Calculated properties

Crystal & System & Method & Remark & Molecular adsorption energy (negative if bound) [eV] \\
\hline
bare W(110) surface & H2 adsorbed on a full inhibitor layer of trimethylamine (bound by NMe3 → C3H8N* + ½ H2; 3.4 per nm²), in-plane cell area 1.48 nm² & r2SCAN+rVV10 & this method missed its lab check on layers' densities and losses & -0.06 \\
clean TiN(100) surface & Mo(CO)6 adsorbed on a full inhibitor layer of trimethoxy(propyl)silane (bound by Si(nPr)(OMe)3 → SiC5H13O2* + CH3O*; 1.7 per nm²), less one molecule per cell,, in-plane cell area 1.78 nm² & optB88-vdW//r2SCAN+rVV10 & not checked against measurements; the adsorbed precursor has a lower state, perhaps behind a barrier & -1.15 \\